First-principles data

1. C_Si near the interface of 4H-SiC(11-20) capped with nitrided SiO2, site 0.9 Å into 4H-SiC from slab interface 1: hybrid DFT (HSE06) (remark: one site in one model; this method missed its lab check) transition level above valence band of 4H-SiC (+1/0) 0.01 eV